Simulation summary

DD-RSH-CAM run on MgZn7Se8 (F-43m), Re on Mg's site, an ordered alloy finished: nearest-neighbour Re–Se distance, charge state 0 = 2.58 angstrom, off-center displacement of Re (charge state 0) = 0.01 angstrom